Computed values

formula & symmetry & theory & remark & enthalpy of mixing ΔH$_{mix}$ from the Amm2 end members Pt$_5$Ni and Pt$_5$Pd [meV per atom] \\
\hline
Pt10NiPd & Cm & DFT-LDA & doubtful: it includes the strain energy of another functional's geometry & 19.16 \\